r2SCAN predicts that Cd5 S1 Se2 Te2 (#44) has an E_form of -0.67 eV per atom.

r2SCAN gives neutral Fe_Ga in Fe1 Ga1 Mn1 Ru1 (#160) (32-atom cell, from the pure elements) (remark: doubtful) a formation enthalpy of 1.38 eV.

SOGGA predicts that Ni2 Se1 Te1 Y7 (#44) (remark: doubtful: it includes the strain energy of another functional's geometry) has an enthalpy of mixing ΔH_mix from the Imm2 end members Y7Ni2Te2 and Y7Ni2Se2 of 0.684 meV per atom.

HSE06 predicts that the (100) surface of Ni1 Pt2 (#139) (8.1 Å film) has a total magnetic moment per atom of 0.69 Bohr magnetons per atom.

LAK gives a neutral S interstitial in demicheleite-(I) (BiSI) (Pnma) (24-atom cell, from the pure elements) (remark: doubtful: it includes the strain energy of another functional's geometry) a formation enthalpy of 1.75 eV.

r2SCAN predicts that neutral N_i in Ba3 O9 Sc1 Ti2 (#164) (30-atom cell, from the pure elements) has a formation enthalpy of 1.74 eV.

LDA predicts that the (100) surface of Ag1 Al1 S2 (#33) (16.4 Å film) has an EA of 4.51 eV.

PBEsol gives the (110) surface of Mg3Sc4Ru (P4/mmm) (6.8 Å film) an E_vac − EF of 3.56 eV.